First-principles data

compound	symmetry	functional	remark	result
Li2NiAlCrO5	R3m	r²SCAN+U	-	maximum local magnetic moment 2.39 μB; J_s 0.27 T; lowest energy among non-FM spin configurations, referenced to FM -28 meV per magnetic atom
CoCuMgNiSe₄	P3m1	r²SCAN+rVV10	-	maximum local magnetic moment 2.18 μB; J_s 0.19 T; Fermi-level spin polarization magnitude 40 %
CFeTb	P4₂/mmc	DFT (r2SCAN)	4f moments left out	maximum local magnetic moment 2.09 μB; J_s 0.00 T; Fermi-level spin polarization magnitude 0.00 %; lowest energy among non-FM spin configurations, referenced to FM -201 meV per magnetic atom
CrGeTm	Pnma	DFT (r2SCAN)	4f moments left out	maximum local magnetic moment 3.49 μB; J_s 0.00 T; Fermi-level spin polarization magnitude 0.00 %; lowest energy among non-FM spin configurations, referenced to FM -255 meV per magnetic atom
FePtSi₂	Pmn2₁	DFT (r2SCAN)	-	maximum local magnetic moment 1.78 μB; J_s 0.00 T; Fermi-level spin polarization magnitude 0.00 %; lowest energy among non-FM spin configurations, referenced to FM -49.8 meV per magnetic atom
Fe₅GeSi₄	P2₁2₁2₁	DFT (r2SCAN)	the magnetic order is undecided	maximum local magnetic moment 1.65 μB; J_s 0.00 T; Fermi-level spin polarization magnitude 0.00 %; lowest energy among non-FM spin configurations, referenced to FM -5 meV per magnetic atom
Co₂IrMn	Pmmm	DFT (r2SCAN)	-	maximum local magnetic moment 3.45 μB; J_s 1.18 T; Fermi-level spin polarization magnitude 31 %; lowest energy among non-FM spin configurations, referenced to FM -82 meV per magnetic atom
MgSc₅Si	C2/c	DFT (r2SCAN)	the magnetic order is undecided	maximum local magnetic moment 0.30 μB; J_s 0.00 T; Fermi-level spin polarization magnitude 0.00 %; lowest energy among non-FM spin configurations, referenced to FM -3 meV per magnetic atom
N₇NiTi₆	C2/m	DFT (r2SCAN)	-	maximum local magnetic moment 1.40 μB; J_s 0.00 T; Fermi-level spin polarization magnitude 0.00 %; lowest energy among non-FM spin configurations, referenced to FM -76 meV per magnetic atom
CrO₇SiTe	P2₁	r²SCAN+rVV10	the magnetic order is undecided	maximum local magnetic moment 1.57 μB; J_s 0.19 T; lowest energy among non-FM spin configurations, referenced to FM 0.0 meV per magnetic atom
OTeZn₂	P1	r²SCAN+rVV10	the magnetic order is undecided	maximum local magnetic moment 0.12 μB; J_s 0.02 T; Fermi-level spin polarization magnitude 7 %
Mg₃MnN₄Sc	Cm	DFT (r2SCAN)	-	maximum local magnetic moment 3.25 μB; J_s 0.00 T; lowest energy among non-FM spin configurations, referenced to FM -35 meV per magnetic atom